Simulation summary

Formula & Symmetry & Method & Remark & Energy of mixing from SiS2 and SiSe2 in the I-42d structure [meV/atom] \\
\hline
SiSeS & I212121 & LAK & doubtful: it includes the strain energy of another functional's geometry & 8.514 \\